Relaxed structures from a DFT study of Fe on Si's site at the C core of the basal 90° Shockley partial in SiC (P63mc)

They can include metastable forms and reference structures, such as a clean host or a free molecule. Learned potentials proposed many of the starting structures, and made any amorphous part.

The defect in the dipole's cell (C448FeSi447, net moment 4 μB), relaxed in r2SCAN:
896
Lattice="19.5527 -20.1928 -1.5565 17.7566 20.1928 1.5522 0 0 12.3107" pbc="T T T"
C 8.907 -5.487 -0.067
C 17.579 -17.966 -0.014
Si 19.369 -17.343 -0.009
C 19.455 -15.45 -0.011
Si 15.939 -14.797 -0.011
Si 21.243 -14.823 -0.012
C 15.971 -12.907 -0.011
C 21.284 -12.921 -0.013
Si 14.206 -12.277 -0.012
Si 19.513 -12.289 -0.012
Si 24.853 -12.308 -0.02
C 14.206 -10.405 -0.012
C 19.522 -10.397 -0.011
C 24.866 -10.397 -0.014
Si 12.43 -9.793 -0.014
Si 17.744 -9.768 -0.011
Si 23.084 -9.755 -0.012
Si 28.433 -9.759 -0.016
C 12.414 -7.919 -0.02
C 17.723 -7.875 -0.01
C 23.077 -7.844 -0.009
C 28.443 -7.83 -0.009
Si 8.893 -7.343 -0.037
Si 14.177 -7.295 -0.007
Si 19.491 -7.242 -0.009
Si 24.859 -7.197 -0.008
Si 30.236 -7.205 -0.017
C 14.14 -5.425 0.002
C 19.438 -5.352 -0.007
C 24.83 -5.285 -0.003
C 30.261 -5.288 -0.021
Si 10.671 -4.874 -0.018
Si 5.414 -4.809 -0.024
Si 15.878 -4.754 -0.004
Si 21.202 -4.706 -0.009
Si 32.082 -4.689 -0.012
Si 26.619 -4.617 0.031
C 5.495 -2.923 -0.023
C 15.78 -2.862 0.009
C 21.085 -2.811 -0.011
C 32.164 -2.784 -0.017
Si 13.984 -2.272 0.012
Si 3.792 -2.237 0.009
Si 19.264 -2.199 -0.005
Si 24.641 -2.115 0.012
Si 30.375 -2.108 -0.029
C 13.766 -0.38 0.026
C 19.051 -0.314 -0.002
C 36.011 -0.304 -0.006
C 10.672 -3.029 0.053
C 26.563 -2.683 0.092
C 4.052 -0.344 0.071
Si 5.926 0.246 0.121
Si 11.974 0.224 0.083
Si 27.168 0.537 0.371
Si 9.387 0.22 1.219
C 8.083 -3.022 1.354
Si 25.076 0.535 1.404
C 8.962 2.107 1.42
C 20.23 -17.98 1.533
Si 22.038 -17.362 1.536
C 22.119 -15.465 1.529
C 16.806 -15.434 1.527
Si 18.584 -14.809 1.527
Si 23.919 -14.849 1.522
C 13.326 -12.884 1.528
C 18.624 -12.914 1.527
C 23.954 -12.937 1.521
Si 16.858 -12.284 1.527
Si 22.179 -12.295 1.525
C 11.55 -10.411 1.526
C 16.862 -10.402 1.527
C 22.192 -10.394 1.527
C 27.54 -10.406 1.523
Si 9.774 -9.806 1.522
Si 15.087 -9.782 1.528
Si 20.409 -9.762 1.528
Si 25.761 -9.753 1.525
C 9.769 -7.94 1.509
C 15.068 -7.902 1.529
C 20.393 -7.863 1.53
C 25.763 -7.831 1.53
Si 11.534 -7.326 1.525
Si 16.827 -7.26 1.53
Si 22.168 -7.225 1.53
Si 27.55 -7.187 1.535
C 6.264 -5.452 1.513
C 11.518 -5.465 1.531
C 16.777 -5.375 1.534
C 22.12 -5.33 1.532
C 27.557 -5.267 1.547
Si 8.038 -4.87 1.454
Si 13.25 -4.793 1.534
Si 18.53 -4.728 1.533
Si 23.893 -4.675 1.534
Si 29.385 -4.655 1.533
C 2.89 -2.87 1.539
C 18.416 -2.834 1.536
C 23.775 -2.781 1.536
C 29.455 -2.759 1.533
Si 6.378 -2.357 1.521
Si 16.613 -2.219 1.545
Si 21.938 -2.175 1.533
Si 33.118 -2.174 1.527
C 21.69 -0.293 1.531
C 33.36 -0.281 1.5
Si 19.89 0.328 1.54
Si 35.161 0.336 1.524
Si 29.925 0.394 1.524
C 14.378 2.174 1.549
C 19.722 2.22 1.542
Si 5.179 2.799 1.544
Si 10.748 2.762 1.52
Si 16.151 2.819 1.546
Si 21.467 2.865 1.54
Si 31.857 2.893 1.544
C 5.247 4.699 1.535
C 10.686 4.663 1.532
C 16.066 4.711 1.543
C 21.395 4.75 1.545
C 31.92 4.779 1.543
Si 7.054 5.312 1.509
Si 12.468 5.317 1.54
Si 17.836 5.354 1.543
Si 28.425 5.458 1.548
C 7.077 7.233 1.527
C 12.443 7.227 1.541
C 17.797 7.25 1.543
C 23.119 7.284 1.547
C 28.426 7.322 1.542
Si 10.655 7.856 1.538
Si 16.013 7.87 1.543
Si 21.342 7.888 1.544
Si 26.651 7.917 1.548
C 10.658 9.774 1.542
C 16.007 9.764 1.543
C 21.33 9.767 1.541
C 26.646 9.778 1.538
Si 14.23 10.402 1.544
Si 19.56 10.397 1.543
Si 24.871 10.388 1.539
C 14.253 12.309 1.546
C 19.575 12.288 1.543
C 24.874 12.259 1.534
Si 16.042 12.929 1.546
Si 21.351 12.901 1.541
C 16.098 14.824 1.548
C 21.394 14.783 1.541
Si 17.894 15.45 1.548
C 13.175 -2.902 1.556
Si 11.41 -2.292 1.556
Si 27.661 -2.092 1.608
C 11.144 -0.409 1.605
C 1.343 -0.317 1.55
C 16.385 -0.333 1.558
Si 3.15 0.303 1.567
Si 14.561 0.279 1.582
C 3.352 2.195 1.551
C 30.082 2.288 1.558
C 24.909 2.387 1.552
Si 26.661 2.991 1.602
C 26.664 4.847 1.573
Si 23.146 5.405 1.551
C 18.006 17.346 1.554
Si 16.257 17.994 1.551
C 28.155 -0.239 1.737
C 6.742 -0.521 1.758
C 8.27 -0.524 2.478
Si 8.811 -2.354 2.903
Si 8.887 -7.337 3.044
C 8.884 -5.476 3.017
Si 10.624 -4.829 3.049
Si 24.682 -2.119 3.045
C 24.408 -0.237 3.001
C 30.819 -0.249 3.015
Si 22.551 0.36 3.05
Si 7.937 2.726 2.975
C 7.952 4.647 3.028
C 17.574 -17.965 3.065
Si 19.365 -17.342 3.069
C 19.452 -15.449 3.067
Si 15.949 -14.784 3.067
Si 21.24 -14.822 3.066
C 15.977 -12.899 3.067
C 21.283 -12.92 3.064
Si 14.209 -12.28 3.068
Si 19.511 -12.289 3.066
Si 24.855 -12.31 3.058
C 14.208 -10.408 3.067
C 19.522 -10.397 3.067
C 24.867 -10.398 3.064
Si 12.434 -9.797 3.064
Si 17.743 -9.769 3.067
Si 23.085 -9.756 3.066
Si 28.433 -9.758 3.065
C 12.422 -7.929 3.059
C 17.723 -7.877 3.068
C 23.078 -7.845 3.068
C 28.443 -7.829 3.074
Si 14.178 -7.288 3.064
Si 19.491 -7.243 3.069
Si 24.859 -7.198 3.068
Si 30.236 -7.205 3.076
C 14.14 -5.411 3.067
C 19.438 -5.353 3.072
C 24.833 -5.288 3.069
C 30.263 -5.288 3.084
Si 5.413 -4.816 3.062
Si 15.879 -4.75 3.073
Si 21.201 -4.708 3.071
Si 32.089 -4.697 3.074
Si 26.622 -4.62 3.076
C 5.498 -2.938 3.068
C 10.577 -2.933 3.066
C 15.777 -2.856 3.082
C 21.081 -2.816 3.071
C 32.183 -2.802 3.078
C 26.571 -2.687 3.079
Si 13.988 -2.25 3.092
Si 3.786 -2.247 3.077
Si 19.265 -2.2 3.075
Si 30.413 -2.112 3.07
C 13.696 -0.367 3.143
C 3.971 -0.349 3.109
C 19.042 -0.316 3.073
C 36 -0.302 3.075
Si 5.763 0.242 3.146
Si 0.503 0.321 3.093
Si 17.242 0.31 3.086
Si 32.563 0.36 3.052
C 6.066 2.134 3.067
C 11.66 2.126 3.089
C 17.067 2.203 3.082
C 22.352 2.247 3.081
C 32.71 2.254 3.076
C 27.525 2.377 3.149
Si 13.452 2.783 3.091
Si 18.823 2.843 3.079
Si 24.069 2.93 3.101
Si 34.485 2.87 3.076
Si 29.276 2.998 3.093
C 13.376 4.682 3.081
C 18.739 4.73 3.081
C 24.029 4.802 3.101
C 29.299 4.85 3.082
Si 9.757 5.283 3.066
Si 15.156 5.335 3.083
Si 20.499 5.374 3.082
Si 25.782 5.446 3.107
Si 31.07 5.435 3.082
C 9.758 7.211 3.075
C 15.122 7.239 3.082
C 20.463 7.263 3.082
C 25.77 7.312 3.09
Si 7.978 7.866 3.07
Si 13.333 7.861 3.082
Si 18.683 7.878 3.081
Si 23.994 7.906 3.085
Si 29.31 7.918 3.082
C 13.332 9.767 3.083
C 18.673 9.765 3.081
C 23.986 9.773 3.078
Si 11.554 10.42 3.081
Si 16.9 10.399 3.082
Si 22.213 10.392 3.08
C 11.57 12.344 3.085
C 16.921 12.297 3.084
C 22.221 12.273 3.079
Si 18.702 12.918 3.083
Si 23.995 12.872 3.072
Si 13.368 12.951 3.084
C 18.756 14.808 3.085
C 13.413 14.851 3.085
Si 20.542 15.428 3.083
Si 15.223 15.467 3.087
C 15.329 17.365 3.088
Si 18.912 17.979 3.093
Si 11.818 0.228 3.194
Si 27.874 0.564 3.444
Si 8.333 0.216 4.295
C 8.055 -3.005 4.489
Si 29.969 0.539 4.472
C 8.792 2.085 4.504
C 20.229 -17.979 4.606
Si 22.035 -17.358 4.61
C 22.118 -15.463 4.603
C 16.804 -15.436 4.606
Si 18.583 -14.811 4.607
Si 23.918 -14.847 4.596
C 13.322 -12.892 4.607
C 18.624 -12.914 4.606
C 23.953 -12.937 4.597
Si 16.857 -12.283 4.607
Si 22.178 -12.295 4.602
C 11.551 -10.412 4.602
C 16.862 -10.4 4.607
C 22.192 -10.394 4.605
C 27.539 -10.408 4.6
Si 9.775 -9.808 4.598
Si 15.086 -9.778 4.605
Si 20.41 -9.761 4.606
Si 25.761 -9.752 4.603
C 9.769 -7.944 4.582
C 15.066 -7.895 4.604
C 20.395 -7.861 4.607
C 25.762 -7.829 4.608
Si 11.532 -7.324 4.588
Si 16.827 -7.259 4.607
Si 22.171 -7.223 4.607
Si 27.545 -7.177 4.613
C 6.26 -5.46 4.595
C 11.513 -5.461 4.58
C 16.776 -5.374 4.61
C 22.127 -5.325 4.609
C 27.535 -5.243 4.626
Si 8.024 -4.866 4.553
Si 13.253 -4.801 4.604
Si 18.529 -4.728 4.611
Si 23.904 -4.668 4.607
Si 29.34 -4.604 4.609
C 2.891 -2.865 4.618
C 13.186 -2.92 4.614
C 18.414 -2.835 4.614
C 23.809 -2.765 4.599
C 29.337 -2.63 4.605
Si 11.42 -2.36 4.622
Si 6.375 -2.297 4.606
Si 16.616 -2.219 4.619
Si 21.95 -2.173 4.604
Si 33.128 -2.175 4.609
C 1.358 -0.317 4.64
C 16.403 -0.332 4.625
C 21.69 -0.293 4.58
C 33.36 -0.283 4.606
Si 14.594 0.286 4.642
Si 19.888 0.327 4.603
Si 35.159 0.337 4.617
Si 25.116 0.387 4.6
C 3.366 2.19 4.634
C 14.396 2.18 4.625
C 19.717 2.22 4.617
C 24.956 2.285 4.633
C 30.14 2.39 4.621
Si 10.68 2.689 4.6
Si 5.199 2.785 4.627
Si 16.16 2.824 4.622
Si 21.46 2.865 4.618
Si 31.891 2.935 4.617
C 10.653 4.623 4.611
C 5.254 4.69 4.615
C 16.071 4.714 4.62
C 21.392 4.751 4.621
C 26.661 4.834 4.649
C 31.94 4.807 4.619
Si 7.061 5.299 4.589
Si 12.451 5.296 4.617
Si 17.839 5.356 4.62
Si 23.139 5.417 4.627
Si 28.425 5.447 4.631
C 7.08 7.225 4.605
C 12.435 7.216 4.618
C 17.799 7.251 4.62
C 23.115 7.292 4.623
C 28.426 7.315 4.623
Si 10.652 7.856 4.615
Si 16.014 7.87 4.62
Si 21.339 7.891 4.621
Si 26.652 7.915 4.626
C 10.658 9.774 4.619
C 16.008 9.765 4.621
C 21.329 9.768 4.619
C 26.645 9.776 4.615
Si 14.231 10.405 4.621
Si 19.558 10.397 4.62
Si 24.87 10.387 4.616
C 14.252 12.312 4.623
C 19.573 12.287 4.621
C 24.871 12.258 4.611
Si 16.042 12.93 4.623
Si 21.349 12.899 4.619
C 16.097 14.825 4.625
C 21.392 14.78 4.619
Si 17.894 15.451 4.625
C 18.004 17.349 4.631
Si 16.253 17.994 4.629
Si 27.379 -2.064 4.674
C 6.589 -0.4 4.689
Si 3.177 0.299 4.666
Si 26.667 2.973 4.676
C 11.023 -0.529 4.835
C 26.892 -0.232 4.799
C 9.481 -0.552 5.508
Si 8.975 -2.385 5.961
C 17.579 -17.966 6.141
Si 19.369 -17.343 6.146
C 19.455 -15.45 6.145
Si 15.939 -14.797 6.144
Si 21.243 -14.824 6.144
C 15.971 -12.907 6.144
C 21.284 -12.921 6.142
Si 14.206 -12.278 6.143
Si 19.513 -12.289 6.144
Si 24.853 -12.308 6.136
C 14.206 -10.405 6.142
C 19.522 -10.397 6.144
C 24.866 -10.397 6.141
Si 12.431 -9.793 6.141
Si 17.744 -9.768 6.144
Si 23.084 -9.755 6.143
Si 28.434 -9.759 6.14
C 12.415 -7.919 6.135
C 17.724 -7.876 6.145
C 23.077 -7.844 6.146
C 28.443 -7.83 6.147
Si 8.886 -7.351 6.119
Si 14.175 -7.287 6.142
Si 19.492 -7.242 6.146
Si 24.859 -7.197 6.147
Si 30.236 -7.205 6.139
C 8.893 -5.501 6.09
C 14.136 -5.411 6.144
C 19.439 -5.352 6.148
C 30.262 -5.288 6.135
Si 10.649 -4.886 6.131
Si 5.411 -4.811 6.132
Si 15.879 -4.752 6.149
Si 21.203 -4.706 6.147
Si 32.082 -4.689 6.144
C 10.653 -3.057 6.122
C 5.487 -2.924 6.132
C 21.087 -2.811 6.145
C 32.164 -2.784 6.139
Si 30.375 -2.108 6.127
C 24.231 -0.261 6.104
C 36.01 -0.304 6.149
C 30.642 -0.216 6.079
Si 22.487 0.351 6.13
Si 32.496 0.37 6.124
C 11.687 2.125 6.141
Si 7.949 2.727 6.09
C 7.956 4.649 6.126
Si 9.757 5.285 6.145
Si 7.978 7.866 6.147
C 24.83 -5.285 6.153
Si 26.619 -4.617 6.187
C 15.778 -2.86 6.156
C 26.564 -2.683 6.247
Si 13.993 -2.258 6.157
Si 3.788 -2.237 6.163
Si 19.266 -2.199 6.151
Si 24.641 -2.115 6.168
C 13.781 -0.369 6.183
C 4.051 -0.344 6.225
C 19.052 -0.313 6.154
Si 11.989 0.235 6.223
Si 0.498 0.322 6.166
Si 17.236 0.309 6.168
C 6.096 2.143 6.183
C 17.065 2.202 6.164
C 22.343 2.246 6.152
C 32.698 2.256 6.155
C 27.513 2.354 6.227
Si 13.463 2.795 6.155
Si 18.822 2.84 6.16
Si 24.063 2.934 6.155
Si 29.267 2.946 6.176
Si 34.481 2.866 6.158
C 13.381 4.688 6.157
C 18.739 4.728 6.16
C 24.026 4.804 6.159
C 29.292 4.819 6.168
Si 15.159 5.338 6.157
Si 20.499 5.373 6.161
Si 25.781 5.443 6.181
Si 31.063 5.423 6.16
C 9.758 7.212 6.153
C 15.124 7.24 6.158
C 20.463 7.262 6.16
C 25.769 7.311 6.167
Si 13.334 7.859 6.156
Si 18.683 7.878 6.16
Si 23.994 7.904 6.162
Si 29.311 7.919 6.159
C 13.334 9.765 6.158
C 18.673 9.765 6.16
C 23.985 9.771 6.156
Si 11.556 10.415 6.159
Si 16.899 10.399 6.16
Si 22.213 10.391 6.158
C 11.575 12.332 6.163
C 16.92 12.298 6.162
C 22.219 12.271 6.157
Si 13.37 12.948 6.164
Si 18.702 12.919 6.161
Si 23.994 12.867 6.151
C 13.419 14.848 6.167
C 18.756 14.809 6.163
Si 20.542 15.43 6.161
Si 15.226 15.466 6.165
C 15.336 17.364 6.169
Si 18.913 17.98 6.173
Si 5.927 0.247 6.277
Si 27.168 0.537 6.527
Si 9.399 0.208 7.35
C 8.064 -3.021 7.505
Si 8.034 -4.87 7.609
Si 11.398 -2.308 7.647
Si 25.077 0.535 7.56
C 8.964 2.1 7.566
C 20.231 -17.98 7.688
Si 22.038 -17.362 7.691
C 22.119 -15.465 7.684
C 16.806 -15.434 7.682
Si 18.584 -14.809 7.682
Si 23.919 -14.849 7.677
C 13.326 -12.884 7.683
C 18.624 -12.914 7.682
C 23.954 -12.938 7.677
Si 16.857 -12.284 7.682
Si 22.179 -12.295 7.681
C 11.55 -10.412 7.681
C 16.862 -10.402 7.682
C 22.192 -10.394 7.682
C 27.54 -10.407 7.678
Si 9.774 -9.806 7.678
Si 15.087 -9.782 7.68
Si 20.409 -9.762 7.683
Si 25.761 -9.753 7.68
C 9.767 -7.941 7.665
C 15.068 -7.902 7.678
C 20.393 -7.863 7.685
C 25.763 -7.831 7.685
Si 11.533 -7.326 7.679
Si 16.827 -7.26 7.683
Si 22.168 -7.225 7.685
Si 27.55 -7.187 7.69
C 6.261 -5.453 7.669
C 11.515 -5.467 7.679
C 16.777 -5.375 7.686
C 22.12 -5.331 7.687
C 27.558 -5.267 7.702
Si 13.247 -4.795 7.681
Si 18.529 -4.728 7.687
Si 23.893 -4.675 7.689
Si 29.385 -4.655 7.688
C 2.889 -2.87 7.695
C 13.169 -2.904 7.687
C 18.413 -2.834 7.69
C 23.775 -2.781 7.692
C 29.455 -2.758 7.688
Si 6.368 -2.353 7.676
Si 16.61 -2.219 7.697
Si 21.938 -2.175 7.689
Si 33.118 -2.174 7.682
C 11.147 -0.418 7.735
C 1.342 -0.317 7.705
C 16.384 -0.334 7.717
C 21.69 -0.293 7.687
C 33.36 -0.281 7.656
Si 3.147 0.304 7.721
Si 14.558 0.277 7.743
Si 19.89 0.328 7.697
Si 35.161 0.335 7.679
Si 29.925 0.394 7.679
C 3.351 2.195 7.705
C 14.377 2.172 7.709
C 19.722 2.22 7.698
C 30.082 2.288 7.713
C 24.909 2.387 7.707
Si 5.179 2.8 7.698
Si 10.748 2.758 7.67
Si 16.15 2.818 7.703
Si 21.467 2.865 7.696
Si 31.857 2.893 7.699
C 5.247 4.7 7.69
C 10.686 4.661 7.687
C 16.065 4.71 7.698
C 21.395 4.75 7.7
C 26.664 4.847 7.729
C 31.921 4.778 7.698
Si 7.054 5.312 7.663
Si 12.468 5.315 7.696
Si 17.836 5.354 7.698
Si 23.146 5.405 7.706
Si 28.425 5.457 7.703
C 7.077 7.233 7.682
C 12.443 7.226 7.696
C 17.797 7.25 7.698
C 23.118 7.284 7.702
C 28.426 7.322 7.697
Si 10.655 7.855 7.693
Si 16.012 7.869 7.698
Si 21.342 7.888 7.699
Si 26.651 7.916 7.703
C 10.658 9.773 7.697
C 16.007 9.764 7.699
C 21.33 9.766 7.697
C 26.645 9.777 7.693
Si 14.23 10.402 7.699
Si 19.559 10.396 7.698
Si 24.869 10.385 7.694
C 14.253 12.309 7.702
C 19.574 12.287 7.699
C 24.869 12.252 7.689
Si 16.042 12.929 7.701
Si 21.35 12.899 7.696
C 16.098 14.824 7.704
C 21.392 14.781 7.697
Si 17.894 15.449 7.704
C 18.006 17.346 7.709
Si 16.257 17.994 7.707
Si 27.661 -2.092 7.763
Si 26.661 2.991 7.758
C 6.738 -0.517 7.911
C 28.155 -0.239 7.893
C 8.27 -0.517 8.624
Si 8.81 -2.342 9.042
C 10.556 -2.936 9.121
Si 7.937 2.725 9.125
C 17.574 -17.965 9.221
Si 19.366 -17.342 9.224
C 19.452 -15.449 9.222
Si 15.949 -14.783 9.222
Si 21.241 -14.822 9.221
C 15.977 -12.899 9.222
C 21.283 -12.92 9.22
Si 14.209 -12.279 9.223
Si 19.511 -12.289 9.221
Si 24.855 -12.31 9.213
C 14.208 -10.407 9.221
C 19.521 -10.397 9.222
C 24.867 -10.398 9.219
Si 12.433 -9.797 9.219
Si 17.743 -9.769 9.222
Si 23.085 -9.756 9.221
Si 28.433 -9.759 9.22
C 12.42 -7.929 9.213
C 17.722 -7.877 9.223
C 23.077 -7.845 9.223
C 28.443 -7.83 9.229
Si 8.888 -7.334 9.198
Si 14.178 -7.296 9.214
Si 19.49 -7.243 9.224
Si 24.859 -7.199 9.224
Si 30.236 -7.205 9.231
C 8.888 -5.47 9.172
C 14.142 -5.426 9.211
C 19.436 -5.353 9.227
C 24.833 -5.289 9.225
C 30.263 -5.288 9.239
Si 5.414 -4.815 9.218
Si 10.632 -4.816 9.196
Si 15.876 -4.753 9.225
Si 21.2 -4.708 9.226
Si 32.089 -4.697 9.229
Si 26.622 -4.62 9.231
C 5.498 -2.938 9.226
C 15.771 -2.859 9.231
C 21.079 -2.816 9.227
C 32.183 -2.802 9.234
C 26.571 -2.687 9.234
Si 13.966 -2.269 9.24
Si 3.786 -2.247 9.234
Si 19.261 -2.201 9.231
Si 24.682 -2.119 9.2
Si 30.413 -2.112 9.225
C 19.041 -0.316 9.229
C 36 -0.302 9.23
C 24.408 -0.237 9.157
C 30.819 -0.249 9.17
Si 0.502 0.321 9.248
Si 17.241 0.308 9.243
Si 22.551 0.36 9.205
Si 32.563 0.36 9.207
C 6.065 2.135 9.221
C 11.655 2.115 9.244
C 17.067 2.202 9.239
C 22.352 2.247 9.237
C 32.71 2.254 9.232
Si 13.448 2.777 9.247
Si 18.822 2.842 9.235
Si 34.485 2.87 9.232
Si 29.276 2.998 9.248
C 7.952 4.646 9.181
C 13.374 4.677 9.237
C 18.739 4.729 9.236
C 29.299 4.85 9.238
Si 9.757 5.281 9.221
Si 15.155 5.332 9.238
Si 20.499 5.374 9.238
Si 31.07 5.435 9.237
C 9.758 7.21 9.231
C 15.121 7.237 9.237
C 20.463 7.263 9.238
C 25.77 7.312 9.246
Si 7.978 7.865 9.225
Si 13.333 7.86 9.237
Si 18.683 7.878 9.237
Si 23.994 7.905 9.241
Si 29.31 7.918 9.237
C 13.332 9.767 9.238
C 18.673 9.765 9.237
C 23.985 9.772 9.235
Si 11.554 10.42 9.237
Si 16.899 10.399 9.238
Si 22.213 10.392 9.236
C 11.57 12.344 9.24
C 16.921 12.297 9.239
C 22.22 12.272 9.234
Si 18.702 12.918 9.239
Si 23.994 12.871 9.227
Si 13.368 12.951 9.239
C 18.756 14.808 9.241
C 13.413 14.851 9.24
Si 20.541 15.428 9.239
Si 15.224 15.467 9.242
C 15.329 17.365 9.243
Si 18.912 17.979 9.249
C 13.677 -0.383 9.305
C 3.966 -0.349 9.262
Si 5.755 0.244 9.297
Si 11.79 0.204 9.34
C 27.525 2.377 9.304
Si 24.069 2.93 9.257
C 24.029 4.802 9.256
Si 25.782 5.445 9.262
Si 27.874 0.564 9.599
Si 8.314 0.228 10.448
C 8.072 -2.99 10.644
Si 29.969 0.54 10.628
C 9.768 -7.943 10.737
Si 11.53 -7.324 10.743
C 11.516 -5.455 10.734
Si 8.033 -4.854 10.707
C 21.69 -0.293 10.736
C 8.788 2.09 10.658
Si 7.062 5.297 10.743
C 20.23 -17.979 10.762
Si 22.036 -17.359 10.765
C 22.118 -15.464 10.758
C 16.804 -15.436 10.761
Si 18.583 -14.811 10.762
Si 23.918 -14.848 10.752
C 13.323 -12.891 10.762
C 18.624 -12.915 10.761
C 23.953 -12.937 10.752
Si 16.857 -12.283 10.762
Si 22.178 -12.295 10.758
C 11.55 -10.411 10.758
C 16.862 -10.401 10.762
C 22.192 -10.394 10.76
C 27.539 -10.408 10.755
Si 9.775 -9.807 10.753
Si 15.086 -9.779 10.76
Si 20.41 -9.761 10.761
Si 25.761 -9.752 10.758
C 15.065 -7.897 10.759
C 20.394 -7.861 10.763
C 25.762 -7.829 10.763
Si 16.825 -7.26 10.762
Si 22.171 -7.223 10.763
Si 27.545 -7.178 10.768
C 6.268 -5.455 10.75
C 16.773 -5.375 10.765
C 22.126 -5.325 10.764
C 27.535 -5.243 10.781
Si 13.272 -4.832 10.76
Si 18.526 -4.728 10.766
Si 23.904 -4.668 10.762
Si 29.34 -4.604 10.765
C 13.259 -2.997 10.781
C 2.893 -2.864 10.775
C 18.409 -2.836 10.769
C 23.809 -2.766 10.755
C 29.337 -2.63 10.761
Si 6.381 -2.294 10.76
Fe 11.445 -2.332 10.754
Si 16.606 -2.223 10.774
Si 21.949 -2.173 10.759
Si 33.128 -2.175 10.764
Si 27.379 -2.064 10.829
C 6.577 -0.398 10.837
C 1.358 -0.317 10.796
C 16.396 -0.336 10.78
C 33.361 -0.283 10.762
Si 3.177 0.298 10.821
Si 14.582 0.277 10.798
Si 19.888 0.327 10.758
Si 35.159 0.337 10.772
Si 25.117 0.387 10.755
C 3.366 2.189 10.789
C 14.392 2.173 10.78
C 19.718 2.219 10.772
C 24.956 2.285 10.788
C 30.14 2.39 10.777
Si 10.676 2.684 10.755
Si 5.2 2.784 10.782
Si 16.157 2.82 10.777
Si 21.46 2.865 10.773
Si 31.891 2.935 10.773
Si 26.667 2.973 10.831
C 10.652 4.62 10.766
C 5.255 4.689 10.771
C 16.069 4.711 10.775
C 21.392 4.751 10.776
C 26.661 4.834 10.804
C 31.94 4.807 10.774
Si 12.45 5.295 10.772
Si 17.838 5.355 10.775
Si 23.139 5.418 10.783
Si 28.425 5.447 10.786
C 7.08 7.224 10.76
C 12.435 7.215 10.773
C 17.799 7.25 10.776
C 23.115 7.292 10.779
C 28.426 7.315 10.778
Si 10.652 7.856 10.77
Si 16.013 7.869 10.775
Si 21.339 7.891 10.777
Si 26.652 7.915 10.781
C 10.658 9.774 10.774
C 16.008 9.765 10.776
C 21.329 9.769 10.775
C 26.645 9.776 10.77
Si 14.231 10.404 10.776
Si 19.558 10.397 10.776
Si 24.871 10.388 10.771
C 14.252 12.312 10.778
C 19.574 12.287 10.777
C 24.872 12.26 10.765
Si 16.042 12.93 10.778
Si 21.35 12.899 10.775
C 16.097 14.825 10.78
C 21.393 14.78 10.776
Si 17.894 15.451 10.781
C 18.005 17.349 10.787
Si 16.254 17.994 10.784
C 10.913 -0.476 11.021
C 26.892 -0.232 10.954
C 9.436 -0.517 11.696
Si 8.99 -2.358 12.115
C 30.642 -0.216 12.235
Si 7.948 2.729 12.248
C 24.231 -0.261 12.259
Si 0.498 0.322 12.322
Si 17.235 0.308 12.321
Si 22.487 0.351 12.285
Si 32.496 0.37 12.28
C 6.096 2.143 12.339
C 11.683 2.124 12.299
C 17.065 2.201 12.318
C 22.344 2.246 12.307
C 32.698 2.256 12.31
Si 13.462 2.792 12.309
Si 18.822 2.839 12.314
Si 24.064 2.934 12.31
Si 29.267 2.946 12.331
Si 34.481 2.867 12.313
C 7.955 4.649 12.282
C 13.38 4.686 12.311
C 18.739 4.728 12.315
C 24.027 4.804 12.314
C 29.292 4.819 12.324
Si 9.758 5.285 12.3
Si 15.158 5.337 12.312
Si 20.499 5.373 12.316
Si 25.781 5.443 12.336
Si 31.063 5.424 12.315
C 9.758 7.212 12.308
C 15.123 7.239 12.313
C 20.463 7.262 12.316
C 25.769 7.311 12.322
Si 7.978 7.865 12.302
Si 13.334 7.859 12.311
Si 18.683 7.878 12.315
Si 23.994 7.906 12.318
Si 29.31 7.919 12.315
C 13.334 9.765 12.313
C 18.673 9.765 12.315
C 23.986 9.774 12.312
Si 11.556 10.415 12.314
Si 16.899 10.399 12.315
Si 22.214 10.393 12.313
C 11.575 12.332 12.318
C 16.92 12.298 12.317
C 22.223 12.273 12.312
Si 13.37 12.948 12.319
Si 18.702 12.919 12.316
Si 23.998 12.872 12.306
C 13.419 14.848 12.322
C 18.756 14.809 12.318
Si 20.542 15.431 12.317
Si 15.226 15.466 12.321
C 15.335 17.364 12.324
Si 18.914 17.98 12.329
C 27.513 2.354 12.383
